Computed values

r²SCAN gives a neutral Ag vacancy (site 2 of 2) in Ag3Cu3Sn2 [Pmm2] (under -0.75% of biaxial strain in the (100) plane (on the ordered crystal's own axes), 32-atom cell) a DOS within ~0.4 eV of E_F of 0.251 states/eV per atom.